Simulation summary

Crystal  Case  Method  Remark  Lattice thermal conductivity at 300 K (with only the defect's mass change) [W/(m K)]  Lattice thermal conductivity at 300 K (with only the defect's force-constant change) [W/(m K)]
zincblende silicon carbide  Be(C) center, neutral, 2 unpaired electrons, 1e20 defects/cm³  r2SCAN + T-matrix and Boltzmann transport  this method missed its lab check; leaves out scattering by the defect's spin or reorientation; may not be converged in the phonon mesh  502  174